In-Ga-Zn oxide (amorphous, 1:2:1 metal atomic ratio), Ga atom (bonded to 4 O; 3.28 Å from the defect) at an O vacancy holding one H (charge -1; as H on metal; the missing O was bonded to 1 In, 2 Ga and 1 Zn; nearest metals Ga at 1.6 Å, In at 1.8 Å, Ga at 2.1 Å, Zn at 2.6 Å and Zn at 3.6 Å)
functional: HSE06 on r²SCAN geometries
remark: such values missed their lab check; a learned potential made the glass; metals trap two of the electrons, and in HSE06 such forms are almost never as stable as charge +1
quadrupole coupling C_Q of ⁷¹Ga: -10.3 MHz

2H-tungsten disulfide, fluorine-on-sulfur substitution
functional: DD-RSH-CAM
remark: this method missed its lab check on levels
emission width at 300 K (electron capture at charge +1): 0.40 eV